* zinc-blende InP (space group F-43m), beryllium–sulfur complex (Be_In–S_P), charge 0, C3v symmetry, local vibrational mode: the 4th highest of 6, in a phonon gap: r2SCAN share of the mode's kinetic energy (on the defect's Be) 0.42, share of the mode's kinetic energy (on a P 2.25 Å from the defect's Be, the highest in share of 3 such) 0.12, share of the mode's kinetic energy (on a P 2.25 Å from the defect's Be, the 2nd highest in share of 3 such) 0.10, share of the mode's kinetic energy (on a P 2.25 Å from the defect's Be, the 3rd highest in share of 3 such) 0.09, share of the mode's kinetic energy (on an S 2.41 Å from the defect's Be) 0.05, angle of the motion from a ⟨111⟩ direction (for the defect's Be) 2 degrees
* 3C-GaP, silicon–tellurium complex (Si_Ga–Te_P), charge 0, C3v symmetry, local vibrational mode: the 2nd highest of 3, mostly of atoms other than the defect's Si, 2-fold degenerate, in a phonon gap: r2SCAN share of the mode's kinetic energy (on a P 2.29 Å from the defect's Si, the highest in share of 3 such) 0.18, share of the mode's kinetic energy (on a P 2.29 Å from the defect's Si, the 2nd highest in share of 3 such) 0.18, share of the mode's kinetic energy (on a P 2.29 Å from the defect's Si, the 3rd highest in share of 3 such) 0.17, share of the mode's kinetic energy (on the defect's Si) 0.04
* 2H-WS2 (space group P63/mmc), C on S's site next to N on S's site, 2H polytype, at the measured lattice, charge -1, C3v symmetry, local vibrational mode: the 2nd highest of 4, shared by the defect's C and N: r2SCAN share of the mode's kinetic energy (on the defect's C) 0.58, share of the mode's kinetic energy (on the defect's N) 0.37, angle of the motion from the c axis (for the defect's C) 0 degrees
* hexagonal GaN, fluorine–fluorine complex (F_i–F_i), charge -1, Cs symmetry, local vibrational mode: the 3rd highest of 4 found about its light atoms, shared by the defect's F and F, in a phonon gap: r2SCAN share of the mode's kinetic energy (on the defect's F with the longer distance to its nearest Ga) 0.41, share of the mode's kinetic energy (on the defect's F with the shorter distance to its nearest Ga) 0.32, share of the mode's kinetic energy (on a Ga 1.92 Å from the defect's F) 0.03, angle of the motion from the c axis (for the defect's F with the longer distance to its nearest Ga) 32 degrees
* 4H-SiC, magnesium–fluorine complex (Mg_Si–F_i), 4H polytype, charge -1, C1 but nearly Cs symmetry, local vibrational mode: the 2nd highest of 6 found about its light atoms, mostly of atoms other than the defect's F and Mg: r2SCAN (remark: the structure changed as it relaxed; further local modes may be missing; may lie within the host's longitudinal optical band) share of the mode's kinetic energy (on a C 2.08 Å from the defect's Mg) 0.61, share of the mode's kinetic energy (on a Si 2.60 Å from the defect's Mg) 0.07, share of the mode's kinetic energy (on a C 2.03 Å from the defect's Mg, the higher in share of 2 such) 0.04, share of the mode's kinetic energy (on a C 2.03 Å from the defect's Mg, the lower in share of 2 such) 0.04
* cubic BAs, vacancy–hydrogen complex (Va_B–H_i), charge 0, C3v symmetry, local vibrational mode: the highest of 2, mainly a stretch of As-H: r2SCAN share of the mode's kinetic energy (on the defect's H) 0.99, angle of the motion from a ⟨111⟩ direction (for the defect's H) 0 degrees
* bixbyite In2O3, silicon–titanium complex (Si_In–Ti_In), charge +2, C1 symmetry, local vibrational mode: the highest of 5 found about its light atoms, mainly a stretch of O-Si: r2SCAN share of the mode's kinetic energy (on an O 1.68 Å from the defect's Si) 0.58, share of the mode's kinetic energy (on the defect's Si) 0.30, share of the mode's kinetic energy (on an O 1.69 Å from the defect's Si) 0.06, angle of the motion from a ⟨111⟩ direction (for the defect's Si) 20 degrees
* rhombohedral perovskite LaAlO3, hafnium–nitrogen complex (Hf_Al–N_O), charge 0, C1 symmetry, local vibrational mode: the only one found about its light atoms, an asymmetric Al-N-Hf stretch: r2SCAN (remark: the structure changed as it relaxed) share of the mode's kinetic energy (on the defect's N) 0.77, share of the mode's kinetic energy (on an Al 1.86 Å from the defect's N) 0.04, angle of the motion from the c axis (for the defect's N) 56 degrees